HfZrO4 (space group Pc), Sr on Hf's site next to Ta on Hf's site, polar orthorhombic phase, Hf and Zr in alternate (001) planes, charge 0, spin 1/2, about C1 symmetry, nucleus: O with 1 Hf at 2.08 Å, 1 O at 2.08 Å, 1 Zr at 2.10 Å and 1 Sr at 2.33 Å, with the most spin; r2SCAN on HSE06 geometries (remark: this charge is never the stable one); quadrupole coupling eQVzz/h of ¹⁷O: -9.04 MHz; net spin on the atom (in its Voronoi cell): 0.559 electrons
alpha-aluminum(III) oxide, F-Hf pair (F_O–Hf_Al), charge +1, spin 1/2, about C1 symmetry, nucleus: O with 4 Al at 1.83 to 2.01 Å, 3.48 Å from the atom with the most spin; r2SCAN on HSE06 geometries; quadrupole coupling eQVzz/h of ¹⁷O: 2.01 MHz; net spin on the atom (in its Voronoi cell): 0.017 electrons
monoclinic hafnium(IV) oxide (space group P2_1/c, No. 14), Al-Sn pair (Al_Hf–Sn_Hf), charge 0, spin 1/2, about C1 symmetry, nucleus: O with 1 Sn at 2.04 Å and 2 Hf at 2.07 to 2.17 Å, 2.77 Å from the atom with the most spin; r2SCAN on HSE06 geometries (remark: a lower, rearranged state exists); quadrupole coupling eQVzz/h of ¹⁷O: -3.68 MHz; net spin on the atom (in its Voronoi cell): 0.045 electrons
zircon-type hafnium(IV) silicate, substitutional Co impurity at the Hf site (Co_Hf), charge +1, spin 3, about C1 symmetry, nucleus: O with 1 Si at 1.63 Å, 1 Co at 1.97 Å and 1 Hf at 2.25 Å, 1.97 Å from the atom with the most spin; PBEsol on HSE06 geometries (remark: a lower, rearranged state exists; the ground state is unsure; the sign means little, as η is near 1); quadrupole coupling eQVzz/h of ¹⁷O: -2.74 MHz
baddeleyite (zirconium(IV) oxide), substitutional Tc impurity at the Zr site (Tc_Zr), charge -1, spin 1, about C1 symmetry, nucleus: O with 1 Tc at 2.00 Å and 2 Zr at 2.06 to 2.10 Å, 2.0 Å from the atom with the most spin; r2SCAN on HSE06 geometries; quadrupole coupling eQVzz/h of ¹⁷O: -2.36 MHz; net spin on the atom (in its Voronoi cell): 0.075 electrons
rutile germanium(IV) oxide (space group P4_2/mnm, No. 136), As-vacancy pair (As_Ge–V_O), charge 0, spin 1/2, about Cs symmetry, nucleus: O with 2 Ge at 1.82 to 1.86 Å and 1 As at 1.99 Å, 4.59 Å from the atom with the most spin; r2SCAN on HSE06 geometries (remark: this charge is never the stable one); quadrupole coupling eQVzz/h of ¹⁷O: 7.14 MHz; net spin on the atom (in its Voronoi cell): 0.043 electrons
low quartz (silicon(IV) oxide), Ga-Cu pair (Ga_Si–Cu_i), charge -1, spin 1/2, about C1 symmetry, nucleus: O with 1 Si at 1.60 Å, 1 Ga at 1.85 Å and 1 Cu at 1.96 Å, 1.96 Å from the atom with the most spin; r2SCAN on HSE06 geometries (remark: this charge is never the stable one; the sign means little, as η is near 1); quadrupole coupling eQVzz/h of ¹⁷O: -3.90 MHz